An S atom (bonded to H and C, and to Ir of the surface) of intact adsorbed MeSH on Ir(111) surface with a 1/4 ML (2×2) oxygen overlayer in fcc hollow sites (θ = 0.98 nm⁻²) was studied in r²SCAN ΔSCF on r²SCAN+rVV10 geometries (remark: not checked against measurements), where its core-level S 2p3/2 binding-energy shift (relative to S bonded to H and C in gaseous MeSH, after adding the adsorbate-free surface's work function) equals -0.13 eV, its initial-state part of the S 2p3/2 shift (relative to S bonded to H and C in gaseous MeSH, after adding the adsorbate-free surface's work function) equals 2.97 eV and its final-state (screening) part of the S 2p3/2 shift (relative to S bonded to H and C in gaseous MeSH, after adding the adsorbate-free surface's work function) equals -3.10 eV. Within RPBE ΔSCF on r²SCAN+rVV10 geometries, an S atom (in C4H9S; bonded to C, and to 3 Co of the surface) of reacted BuSH (split into C4H9S (on Co) and H (on Co)) on clean Co(0001) (θ = 1.19 nm⁻²) (remark: not checked against measurements; other products may be lower) is found to have a core-level S 2p3/2 binding-energy shift (relative to S bonded to H and C in gaseous BuSH, after adding the adsorbate-free surface's work function) of -2.10 eV. An S atom (bonded to H and C, and to Si of the surface) of intact adsorbed BuSH on clean Si(100)-p(2×2) with buckled dimers (θ = 0.85 nm⁻²) was studied in HSE06 ΔSCF on r²SCAN+rVV10 geometries (remark: not checked against measurements), where its core-level S 2p3/2 binding-energy shift (relative to S bonded to H and C in gaseous BuSH) equals 0.38 eV. Within PBEsol ΔSCF on r²SCAN+rVV10 geometries, an S atom (bonded to H and C, and to Hf of the surface; accepting an H bond from N) of intact adsorbed EtSH on aminated monoclinic HfO2(001), with 3.8 bridging NH2 and 3.8 bridging OH per nm² (coverage 0.95 per nm²) (remark: not checked against measurements; the surface is metastable, as it has a lower form) is found to have a ΔBE(S 2p3/2) vs. S bonded to H and C in EtSH(g) of -0.68 eV. Within RPBE ΔSCF on r²SCAN+rVV10 geometries, an S atom (in F3S; bonded to 3 F, and to 2 Ru of the surface) of reacted SF4 (split into F3S (on Ru) and F (on Ru)) on clean Ru(0001) (θ = 0.99 nm⁻²) (remark: not checked against measurements; other products may be lower) is found to have a S 2p3/2 BE shift from S with 4 bonded F neighbors in SF₄ vapor (WF of the adsorbate-free surface added) of -6.19 eV. Within RPBE ΔSCF on r²SCAN+rVV10 geometries, an S atom (in F3S; bonded to 3 F, and to Rh of the surface) of reacted SF6 (split into F3S (on Rh) and 3 × F (on Rh)) on clean Rh(111) (θ = 1.01 nm⁻²) (remark: not checked against measurements; other products may be lower) is found to have a S 2p3/2 BE shift from S with 6 bonded F neighbors in SF₆ vapor (WF of the adsorbate-free surface added) of -7.19 eV. An S atom (bonded to H and C, and to Mo of the surface) of intact adsorbed BuSH on Mo(110), with half a layer of O in threefold hollows (2×1) (coverage 0.89 per nm²) was studied in r²SCAN ΔSCF on r²SCAN+rVV10 geometries (remark: not checked against measurements; at best metastable, as a reacted form is lower), where its core-level S 2p3/2 binding-energy shift (relative to S bonded to H and C in gaseous BuSH, after adding the adsorbate-free surface's work function) equals -0.26 eV, its initial-state part of the S 2p3/2 shift (relative to S bonded to H and C in gaseous BuSH, after adding the adsorbate-free surface's work function) equals 2.53 eV and its final-state (screening) part of the S 2p3/2 shift (relative to S bonded to H and C in gaseous BuSH, after adding the adsorbate-free surface's work function) equals -2.79 eV. Within PBEsol ΔSCF on r²SCAN+rVV10 geometries, an S atom (bonded to H and C, and to Ti of the surface) of intact adsorbed MeSH on TiSi₂(001) (Strukturbericht C54, clean surface) (θ = 0.64 nm⁻²) (remark: not checked against measurements; the thin slab distorts; the surface is metastable, as it has a lower form) is found to have a core-level S 2p3/2 binding-energy shift (relative to S bonded to H and C in gaseous MeSH, after adding the adsorbate-free surface's work function) of -1.67 eV. An S atom (bonded to O and 2 Cl, and to Si of the surface) of intact adsorbed SOCl2 on bare NiSi(010), in the setting Pnma, whose b is the shortest axis (coverage 0.89 per nm²) was studied in PBEsol ΔSCF on r²SCAN+rVV10 geometries (remark: not checked against measurements; the thin slab distorts; the surface is metastable, as it has a lower form; at best metastable, as a reacted form is lower), where its S 2p3/2 core-level shift relative to S bonded to O and 2 Cl in gas-phase SOCl₂, with the work function of the adsorbate-free surface added equals -5.38 eV. An S atom (in CH3O3S; bonded to 3 O and C) of the adsorbed product of the step OH* + MeSO3H → O3SMe* + H2O on hydroxylated hexagonal La₂O₃(0001) (10.0 OH/nm²) (θ = 0.83 nm⁻²) was studied in r²SCAN ΔSCF on r²SCAN+rVV10 geometries (remark: not checked against measurements; one of several forms of this termination; the surface is metastable, as it has a lower form; the product may have lower forms; a little less sure, as it converged slowly), where its S 2p3/2 core-level shift relative to S bonded to 3 O and C in gas-phase MeSO3H equals -2.30 eV and its final-state (screening) part of the S 2p3/2 shift (relative to S bonded to 3 O and C in gaseous MeSO3H) equals -1.39 eV. An S atom (bonded to H and C, and to Ti of the surface) of intact adsorbed MeSH on clean TiN(100) (θ = 0.86 nm⁻²) was studied in PBEsol ΔSCF on r²SCAN+rVV10 geometries (remark: not checked against measurements), where its core-level S 2p3/2 binding-energy shift (relative to S bonded to H and C in gaseous MeSH, after adding the adsorbate-free surface's work function) equals -2.28 eV. Within PBEsol ΔSCF on r²SCAN+rVV10 geometries, an S atom (in CH3O3S; bonded to 3 O and C) of reacted MeSO3H (split into CH3O3S (on Si) and H (on O)) on SiO₂ (amorphous, dried, strained and exposed Si, free OH: 1.4/nm²) (θ = 0.69 nm⁻²) (remark: not checked against measurements; one small patch, and a learned potential made the glass; the surface is metastable, as it has a lower form; other products may be lower) is found to have a S 2p3/2 core-level shift relative to S bonded to 3 O and C in gas-phase MeSO3H of -0.01 eV. Within PBEsol ΔSCF on r²SCAN+rVV10 geometries, an S atom (bonded to 2 H, and to Al of the surface; donating an H bond to O) of intact adsorbed H2S on bare amorphous Al2O3 (coverage 0.90 per nm²) (remark: not checked against measurements; one small patch, and a learned potential made the glass; at best metastable, as a reacted form is lower) is found to have a S 2p3/2 CLS relative to S coordinated to 2 H in an isolated H₂S molecule of 0.25 eV. An S atom (bonded to O and Cl, and to Al of the surface) of intact adsorbed SOCl2 on clean RuAl(110) (θ = 1.00 nm⁻²) was studied in RPBE ΔSCF on r²SCAN+rVV10 geometries (remark: not checked against measurements; partly dissociated, with a bond stretched by over 18%; at best metastable, as a reacted form is lower), where its S 2p3/2 core-level shift relative to S bonded to O and 2 Cl in gas-phase SOCl₂, with the work function of the adsorbate-free surface added equals -6.58 eV. An S atom (in C2H5S; bonded to C, and to Ga of the surface) of reacted EtSH (split into C2H5S (on Ga) and H (on N)) on bare GaN(10-10) (coverage 1.01 per nm²) was studied in r²SCAN ΔSCF on r²SCAN+rVV10 geometries (remark: not checked against measurements; other products may be lower), where its ΔBE(S 2p3/2) vs. S bonded to H and C in EtSH(g) equals -2.66 eV, its initial-state part of the S 2p3/2 shift (relative to S bonded to H and C in gaseous EtSH) equals -0.48 eV and its final-state (screening) part of the S 2p3/2 shift (relative to S bonded to H and C in gaseous EtSH) equals -2.18 eV. An S atom (bonded to 3 W of the surface) of reacted thiophene (split into C4H4 (on W) and S (on W)) on clean W(110) (θ = 0.88 nm⁻²) was studied in PBEsol ΔSCF on r²SCAN+rVV10 geometries (remark: not checked against measurements; other products may be lower), where its core-level S 2p3/2 binding-energy shift (relative to S bonded to 2 C in gaseous thiophene, after adding the adsorbate-free surface's work function) equals -3.18 eV.